{"compound": "tetragonal ordered Sn₀.₁₂₅Ge₀.₆₂₅Si₀.₂₅", "space_group": "I4̄", "system": "In on the Sn site (InSn), doped with 20% indium", "method": "r2SCAN", "lattice parameter a [Å]": 5.723, "unit-cell parameter c [Å]": 11.40, "⟨dNN⟩ (dopant site, 4-fold coordination) [Å]": 2.591, "per-atom volume change ΔV/V0 [%]": -0.029}
{"compound": "NbIr₂Cu", "system": "thin film exposing the (100) face, ~8 Å thick ({110} of the parent tetragonal lattice), outermost Cu replaced by Pd", "method": "HSE06", "remark": "doubtful", "DOS near EF (about ±0.2 eV) [states/eV per atom]": 0.361}